DFT results

formula & space group & theory & enthalpy of formation [eV/atom] \\
\hline
NdYMgSiO$_{6}$ & P2$_{1}$, No. 4 & r2SCAN & -3.41 \\